DFT-PBEsol gives YCuOS (Pmm2) (+1.6% biaxial strain in the (001) plane) an E(ε) − E(0) of 4.703 meV atom⁻¹. DFT-r2SCAN gives tetragonal CoNiIn2 (P4/mmm) (+2% isotropic strain within the (100) plane) (remark: doubtful) an E(ε) − E(0) of 5.820 meV atom⁻¹ and an average in-plane stress (σxx + σyy)/2 (tensile > 0) of 3.138 GPa. DFT-r2SCAN gives cubic LiAlCo4Se8 (F-43m) (remark: without LO-TO splitting) a highest phonon wavenumber at q = 0 (without LO–TO splitting) of 371 1/cm. DFT-r2SCAN predicts that TaRuS4 (P21/c) (at 10 GPa) has a maximum distance from Ta to its first-shell neighbors of 2.456 Å and a ΔV/V0 of -6.014 %. DFT-PBE predicts that γ-trilithium arsenate (-1.5% isotropic strain within the (001) plane) (remark: doubtful) has a harmonic average of the effective mass of holes over crystal directions of 3.402 m0. DFT-PBE predicts that orthorhombic Pt3Cd3In2 (Pmm2) (ε_[010] = -1.5%, uniaxial) has a lattice parameter a of 4.875 Å, a cell parameter along the b axis of 6.042 Å, a lattice parameter c of 5.127 Å, a ρ of 12.67 g/cm3, an average nearest-neighbour interatomic distance of 2.855 Å and a shortest Cd–neighbor distance in the first coordination shell of 2.872 Å. DFT-PBE predicts that orthorhombic TiV2NbO8 (Pmmm) (ε_[100] = -0.8%, uniaxial) has a lattice parameter a of 2.933 Å, a cell parameter along the b axis of 6.590 Å, a lattice parameter c of 6.655 Å, a ρ of 4.786 g/cm3, an average nearest-neighbour interatomic distance of 1.968 Å and a shortest O–neighbor distance in the first coordination shell of 1.957 Å. DFT-PBEsol gives α-germanium monotelluride (R3m) a lattice parameter a of 4.156 Å, a lattice parameter c of 10.44 Å, a ρ of 6.384 g/cm3, an average nearest-neighbour interatomic distance of 2.827 Å, a shortest Te–neighbor distance in the first coordination shell of 2.827 Å and a maximum distance from Te to its first-shell neighbors of 3.115 Å. In experiments on it, a = 4.17, c = 10.66 Å (rhombohedral) and the density is 6.19 g/cm³ (rhombohedral). DFT (LDA) predicts that orthorhombic Nb3Mo3Al2 (Pmm2) has a density of states N(E) averaged over approximately EF ± 0.2 eV of 0.879 states/eV per atom. PET-OMat-S (machine-learned potential) gives monoclinic MgZnTe2 (Cm) a total energy with respect to the Cm configuration with 58% unlike-atom pairs of 5.901 meV atom⁻¹. SevenNet-l3i5 (machine-learned potential) gives cubic NaAg (Fd-3m) a V/N of 22.0 Å³ per atom. DFT-r2SCAN predicts that tetragonal Na2Sn2O5 (P4/mmm) (remark: doubtful) has a density of states N(E) averaged over approximately EF ± 0.2 eV of 0.023 states/eV per atom.